First-principles data

We ran DD-PBE0 on HSE06 geometries on Sn-site Pt in rutile tin(IV) oxide (charge +1, spin 1/2, about D2h symmetry, nucleus: Sn with 6 O at 2.06 to 2.07 Å, 4.77 Å from the atom with the most spin, mean of 4 alike) (remark: the isotropic part lacks core polarization) and found that its isotropic ¹¹⁹Sn hyperfine coupling constant A_iso is 2.26 MHz and its anisotropic part (A∥ − a)/2 of the ¹¹⁹Sn hyperfine interaction is -0.31 MHz.

When the S-Sn pair (S_{O}–Sn_{Hf}) in monoclinic hafnium(IV) oxide in #14 (charge -1, spin 1/2, on the O site with 3 Hf at a mean 2.08 Å, about C1 symmetry, nucleus: Sn with 4 O at 2.04 to 2.27 Å and 1 S at 2.38 Å, part of the defect and with the most spin) is calculated with r2SCAN on HSE06 geometries (remark: this charge is never the stable one; the isotropic part lacks core polarization), the isotropic ¹¹⁹Sn hyperfine coupling constant A_iso is -22283 MHz and the anisotropic part (A∥ − a)/2 of the ¹¹⁹Sn hyperfine interaction is -66.8 MHz.

When the Sn-Ni pair (Sn_{Si}–Ni_{i}) in diamond cubic elemental silicon in #227 (charge +1, spin 1/2, about Cs symmetry, nucleus: Sn with 4 Si at 2.51 to 2.66 Å and 1 Ni at 2.52 Å, part of the defect, 2.52 Å from the atom with the most spin) is calculated with DD-PBE0 on HSE06 geometries (remark: sensitive to the k-mesh; the isotropic part lacks core polarization), the isotropic ¹¹⁹Sn hyperfine coupling constant A_iso is -2.16 MHz and the anisotropic part (A∥ − a)/2 of the ¹¹⁹Sn hyperfine interaction is -88.6 MHz.

We ran DD-PBE0 on HSE06 geometries on the B-Sn pair (B_{C}–Sn_{C}) in cubic diamond (carbon) (charge 0, spin 1/2, about C3v symmetry, nucleus: Sn with 6 C at 1.89 to 2.56 Å and 1 B at 1.94 Å, part of the defect, 1.94 Å from the atom with the most spin) (remark: the isotropic part lacks core polarization) and found that its isotropic ¹¹⁹Sn hyperfine coupling constant A_iso is -1353 MHz and its anisotropic part (A∥ − a)/2 of the ¹¹⁹Sn hyperfine interaction is -428 MHz.